| crystal | space group | functional | remark | energy relative to the composition-weighted average of Cd₃F₂Br₄ and Zn₃F₂Br₄ in their I4/mmm forms [meV atom⁻¹] |
|---|---|---|---|---|
| Zn₂CdF₂Br₄ | I4/mmm, #139 | r2SCAN | doubtful: it includes the strain energy of another functional's geometry | -13.46 |